crystal, case, theory, remark, result
Al3O3N (amorphous), "reaction Al-N + H2 → Al-H + H-N of one molecule with one Al-N bond, at one 1.89 Å bond picked as typical, with the attacked Al bonded to 1 O and 3 N, and the leaving N to 4 Al at angles of 82°, 88° and 114° to the bond, in the product", r²SCAN+rVV10, a learned potential made the glass; other bonds change too; the attacked bond doesn't fully break, distance from the attacked Al to the leaving N 1.94 Å; distance from the attacked Al to the molecule's attacking H 1.98 Å; distance from the molecule's attacking H to the transferred H 2.46 Å; distance from the leaving N to the transferred H 1.02 Å
AlN (amorphous), "reaction Al-N + CH3OH → Al-OCH3 + H-N of one molecule with one Al-N bond, at one 1.92 Å bond picked as typical, with the attacked Al bonded to 4 N, and the leaving N to 4 Al at angles of 102°, 106° and 124° to the bond, in the product", r²SCAN+rVV10, a learned potential made the glass; other bonds change too; the molecule falls apart with no barrier; the attacked bond doesn't fully break, distance from the attacked Al to the leaving N 1.93 Å; distance from the attacked Al to the molecule's O 1.94 Å; distance from the molecule's O to the transferred H 2.27 Å; distance from the leaving N to the transferred H 1.03 Å